Calculated properties

We ran r2SCAN meta-GGA on interstitial Si in zinc blende SiC (in its lowest form at each charge) (remark: not checked against measurements) and found that its relaxation volume ΔV_rel of the +4 charge state, Fermi energy at the valence band edge is 10.1 Å^3, its Ω_rel for q = +4 with EF at the conduction-band minimum is 8.3 Å^3, its slope of defect formation energy vs. (001) biaxial tensile strain, charge state +4, Fermi level at VBM is -194 meV/% and its linear coefficient of E_f(ε) for uniaxial stress in the [110] direction, ε > 0 in tension, charge state +4, εF at the VBM is -103 meV/%.